Simulation summary

formula, symmetry, system, method, result, experimental value
Sn2SiS4, "P21, monoclinic", -, r2SCAN+rVV10, calculated least direct gap 2.09 eV, "Sn2SiS4 (monoclinic, P21/c): band gap 2.0 eV"
Ba4AuHgSb2, "P4/mmm, tetragonal", -, anisotropic Eliashberg theory in PBEsol, superconducting temperature by anisotropic Eliashberg theory 2.4 K, -
LaIO4, "Pc, monoclinic", -, r2SCAN, electronic permittivity 4.27, -
Si2S3, "P-31m, trigonal", -, r2SCAN, magnetic moment 0.00 μB per atom, -
Cd3Si8C8, P3m1, "wavelength: 633, thickness: 10", r2SCAN, yellowness b* 42; chroma C* 43; share of sunlight that a flat surface absorbs 46 %; transmittance of daylight through a film 10 nm thick 59 %; width of the hyperbolic range of photon energy 0.35 eV; contrast of the reflectance between polarisations at 633 nm 15 points, -
LaHI2, "R3m, rhombohedral", -, HSE06, calculated band gap 4.01 eV, -
Ba2HfSe4, "I4/mmm, tetragonal", -, r2SCAN+rVV10, magnetic moment 0.00 μB per atom, -
La2GeBr2, R-3m, -, HSE06+D3, magnetic moment 0.00 μB per atom, -